Calculated properties

crystal & system & functional & remark & result \\
\hline
interstitial O$_{2}$ in low-density a-InGaZnO$_{4}$ (4.75 g/cm³) & at a site beside a void where it rests at charge 0 as a triplet O2 molecule, with O bonded to no metal, and O bonded to no metal & r2SCAN & a learned potential made the glass; not checked against measurements, and a related check on crystals missed; one site in one model; in a larger cell the conduction band may take its electrons & (0/2-) CTL below the CBM -0.16 eV; (-/2-) CTL below the CBM -0.34 eV \\
interstitial O in amorphous In-Ga-Zn oxide (In:Ga:Zn = 1:2:1) & at a site where it rests at charge 0 as a peroxide ion, with O bonded to In at 2.11 Å, Zn at 2.11 Å, and O bonded to Ga at 1.85 Å, In at 2.32 Å & HISS & a learned potential made the glass; not checked against measurements, and a related check on crystals missed; one site in one model & (0/2-) CTL below the CBM 1.85 eV; (0/2-) CTL above the VBM 1.97 eV \\